Simulation summary

## α-cristobalite SiO2(101) with 4.9 single silanols per nm², C atom (in C12H21O5Ti; bonded to O and 3 C; one of 2 alike) of the adsorbed product of the step O-Ti(C5Me5)(OMe)2* + O3 → O-Ti(OMe)2(C5Me5O3)* (earlier: Ti(C5Me5)(OMe)3 binds at O-H and loses OMe as MeOH), coverage 0.61 per nm²
HSE06 ΔSCF on r2SCAN+rVV10 geometries results
remark: its lab check passed, but had no case like this; the product may have lower forms
C 1s BE (vs. E_vac of the adsorbate-free surface, one-point calibration to experiment): 292.11 eV